DFT results

* CaSi in Cmcm, 0.2 at.% excess Si: PBEsol + transition-state theory with r²SCAN vibrations (remark: the same calculation in r2SCAN missed its lab check on diffusion in compounds; a lower path may exist) activation energy for net-transport (not tracer) diffusion of Si along the a axis at 300 °C 1.48 eV, log10 of the mass-transport (non-tracer) diffusion coefficient of Si along the a axis in cm²/s at 100 °C -24.3, log10 of the mass-transport (non-tracer) diffusion coefficient of Si along the a axis in cm²/s at 300 °C -17.8, log10 of the mass-transport (non-tracer) diffusion coefficient of Si along the a axis in cm²/s at 400 °C -15.7
* orthorhombic TiSi2 (titanium disilicide) in #63, at stoichiometry: RPBE + transition-state theory with r²SCAN vibrations (remark: the same calculation in r2SCAN missed its lab check on diffusion in compounds; leaves out a mechanism that could be faster; a lower path may exist) diffusion activation energy Q of Si in the c direction at 300 °C (net atomic transport, not tracer) 1.07 eV, log10 D_Si (cm²/s) at 100 °C, ∥ c, net transport, not tracer -16.9, log10 D_Si (cm²/s) at 300 °C, ∥ c, net transport, not tracer -11.9, log10 D_Si (cm²/s) at 400 °C, ∥ c, net transport, not tracer -10.5
* orthorhombic ZrSi2 (zirconium disilicide) in #63, 0.2 at.% Zr-rich: RPBE + transition-state theory with r²SCAN vibrations (remark: the same calculation in r2SCAN missed its lab check on diffusion in compounds; a lower path may exist) diffusion activation energy Q of Si along [010] for net transport, not tracer diffusion, at 300 °C 1.51 eV, log₁₀(Db / cm² s⁻¹) for net Si transport at 100 °C (non-tracer) -23.3, log₁₀(Db / cm² s⁻¹) for net Si transport at 300 °C (non-tracer) -16.2, log₁₀(Db / cm² s⁻¹) for net Si transport at 400 °C (non-tracer) -14.2
* orthorhombic LuSi (lutetium monosilicide) in #63, at stoichiometry: RPBE + transition-state theory with r²SCAN vibrations (remark: the same calculation in r2SCAN missed its lab check on diffusion in compounds; a lower path may exist) diffusion activation energy Q of Si along [010] for net transport, not tracer diffusion, at 300 °C 4.48 eV, log₁₀(Db / cm² s⁻¹) for net Si transport at 100 °C (non-tracer) -59.7, log₁₀(Db / cm² s⁻¹) for net Si transport at 300 °C (non-tracer) -38.6, log₁₀(Db / cm² s⁻¹) for net Si transport at 400 °C (non-tracer) -32.8